DFT results

formula & space group & system & theory & remark & result \\
\hline
SnZnSSe & - & sheet & PBEsol & - & avg. NN distance rNN 2.400 Å; thickness t measured between outermost atomic centres 2.614 Å; lattice constant a 3.923 Å; unit-cell parameter b 4.580 Å; mean distance between the zinc site and the 3 closest atoms 2.318 Å \\
YCl3 & - & 2D sheet, isotropic in-plane strain of -0.75% & PBE & - & avg. NN distance rNN 2.652 Å; thickness t measured between outermost atomic centres 3.005 Å; shortest Cl–X distance (X in the first shell) 2.652 Å; distance from Cl to its farthest first-shell neighbor 2.652 Å \\
CrPI & P-6m2 & fixed MoPI cell & rev-vdW-DF2 & - & avg. NN distance rNN 2.508 Å; mean distance between the chromium site and the 6 closest atoms 2.508 Å \\
LuOs3B2 & P6/mmm & +1.6% biaxial strain in the (10-10) plane, other dimensions held & r2SCAN & - & avg. NN distance rNN 2.353 Å; shortest B–X distance (X in the first shell) 2.211 Å; distance from B to its farthest first-shell neighbor 2.212 Å \\
MgPbZn3S5 & R3m & on the lattice of MgCdZn3S5 & LDA & - & avg. NN distance rNN 2.318 Å; mean distance between the lead site and the 4 closest atoms 2.712 Å \\
PbO & - & 2D sheet, isotropic in-plane strain of +2% & PBE & - & avg. NN distance rNN 2.370 Å; thickness t measured between outermost atomic centres 2.330 Å; shortest O–X distance (X in the first shell) 2.370 Å; distance from O to its farthest first-shell neighbor 2.370 Å \\
RhPtCoFe & Pmmm & fixed FeCoPtNi cell & PBEsol & - & avg. NN distance rNN 2.548 Å; mean distance between the rhodium site and the 12 closest atoms 2.570 Å \\
Au2Cu2InSn & I4mm & +1.12% shear strain between [110] and [001] & r2SCAN & - & avg. NN distance rNN 2.689 Å; shortest Sn–X distance (X in the first shell) 2.760 Å; distance from Sn to its farthest first-shell neighbor 2.964 Å \\
GeSi5C6 & P3m1 & fixed PbSi5C6 cell & PBE & - & avg. NN distance rNN 1.958 Å; mean distance between the germanium site and the 4 closest atoms 2.011 Å \\
Cu2K3Rb3O2 & P-4m2 & fixed Rb3K3Au2O2 cell & PBE & - & avg. NN distance rNN 2.941 Å; mean distance between the copper site and the 12 closest atoms 3.872 Å \\
ordered Hg0.5Zn0.5Br2 & - & 2D sheet & PBE & - & avg. NN distance rNN 2.516 Å; thickness t measured between outermost atomic centres 3.171 Å; lattice constant a 4.237 Å; unit-cell parameter b 6.740 Å; average Br-site bond length (first coordination sphere) 2.702 Å \\
HfGeSi2O8 & I-4m2 & fixed HfSnSi2O8 cell & PBE & - & avg. NN distance rNN 1.736 Å; mean distance between the germanium site and the 8 closest atoms 2.182 Å \\
MoTe2 & - & 2D sheet & PBE & - & avg. NN distance rNN 2.743 Å; thickness t measured between outermost atomic centres 3.624 Å; lattice constant a 3.566 Å; mean distance between the tellurium site and the 3 closest atoms 2.743 Å \\
Ti2SrPbO6 & Pmm2 & fixed PbSrHf2O6 cell & PBE & - & avg. NN distance rNN 2.049 Å; mean distance between the titanium site and the 6 closest atoms 2.103 Å \\
HgO & P3221 & - & PBE+D3(BJ) & doubtful & avg. NN distance rNN 2.071 Å; shortest O–X distance (X in the first shell) 2.071 Å; distance from O to its farthest first-shell neighbor 2.071 Å \\
WGe2 & I4/mmm & +3% shear strain between [100] and [001] & PBEsol & - & avg. NN distance rNN 2.668 Å; shortest Ge–X distance (X in the first shell) 2.668 Å; distance from Ge to its farthest first-shell neighbor 2.766 Å \\
VHf & P-6m2 & fixed TiV cell & PBEsol & - & avg. NN distance rNN 2.754 Å; mean distance between the hafnium site and the 12 closest atoms 2.765 Å \\
CdYKN2 & Pmm2 & fixed RbYCdN2 cell & PBEsol & - & avg. NN distance rNN 2.467 Å; mean distance between the potassium site and the 6 closest atoms 3.166 Å \\
PtCoPd & I4mm & on the lattice of FeCoPd & PBE & - & avg. NN distance rNN 2.508 Å; mean distance between the platinum site and the 4 closest atoms 2.508 Å \\
SrCdO2 & P4/mmm & on the lattice of SrFeO2 & PBEsol & - & avg. NN distance rNN 2.092 Å; mean distance between the cadmium site and the 4 closest atoms 1.925 Å \\
WNiSrBaO6 & F-43m & +1.6% uniaxial deformation along [001], cell otherwise fixed & r2SCAN & - & avg. NN distance rNN 2.124 Å; shortest Sr–X distance (X in the first shell) 2.826 Å; distance from Sr to its farthest first-shell neighbor 2.848 Å \\
4H-Ge & P63/mmc & +2% biaxial strain in the (0001) plane, other dimensions held & PBEsol & - & avg. NN distance rNN 2.486 Å; shortest Ge–X distance (X in the first shell) 2.473 Å; distance from Ge to its farthest first-shell neighbor 2.500 Å \\
TiHfSr2O6 & Fm-3m & under biaxial strain of +2.4% in the (111) plane, other dimensions fixed & PBE & - & avg. NN distance rNN 2.184 Å; shortest O–X distance (X in the first shell) 2.005 Å; distance from O to its farthest first-shell neighbor 2.098 Å \\
ordered PbSe0.25Te0.75 & R-3m & under biaxial strain of +2.4% in the (0001) plane, other dimensions fixed & LDA & - & avg. NN distance rNN 3.185 Å; shortest Te–X distance (X in the first shell) 3.234 Å; distance from Te to its farthest first-shell neighbor 3.241 Å \\
ReMoW2S8 & P3m1 & +3% shear deformation between [1-100] and [0001] & r²SCAN+D3(BJ) & - & avg. NN distance rNN 2.397 Å; shortest W–X distance (X in the first shell) 2.405 Å; distance from W to its farthest first-shell neighbor 2.408 Å \\
Mo2W2S7Se & Cm & +1% uniaxial deformation along [001], cell otherwise fixed & PBE+D3(BJ) & - & avg. NN distance rNN 2.415 Å; shortest S–X distance (X in the first shell) 2.401 Å; distance from S to its farthest first-shell neighbor 2.421 Å \\
MoWS3Se & P3m1 & under biaxial strain of +2% in the (0001) plane, other dimensions fixed & PBE+D3(BJ) & - & avg. NN distance rNN 2.440 Å; shortest S–X distance (X in the first shell) 2.413 Å; distance from S to its farthest first-shell neighbor 2.429 Å \\
Hf2SnSiO8 & I-4m2 & +2% biaxial strain in the (100) plane, other dimensions held & PBE & - & avg. NN distance rNN 1.871 Å; shortest Hf–X distance (X in the first shell) 2.087 Å; distance from Hf to its farthest first-shell neighbor 2.291 Å \\
CuBa2TeO6 & I4/mmm & under biaxial strain of +3% in the (110) plane, other dimensions fixed & PBEsol & - & avg. NN distance rNN 2.150 Å; shortest O–X distance (X in the first shell) 1.933 Å; distance from O to its farthest first-shell neighbor 2.143 Å \\
tetragonal TiSrO3 & I4/mcm & under biaxial strain of -3.6% in the (001) plane, other dimensions fixed & PBE & - & avg. NN distance rNN 2.055 Å; shortest Sr–X distance (X in the first shell) 2.551 Å; distance from Sr to its farthest first-shell neighbor 2.940 Å \\
SnSSe & P3m1 & fixed ZrSSe cell & PBE+D3(BJ) & - & avg. NN distance rNN 2.622 Å; mean distance between the tin site and the 6 closest atoms 2.637 Å \\
ordered Sc0.75Ga0.25N & P4/mmm & fixed Sc3InN4 cell & PBEsol & - & avg. NN distance rNN 2.226 Å; mean distance between the gallium site and the 6 closest atoms 2.246 Å \\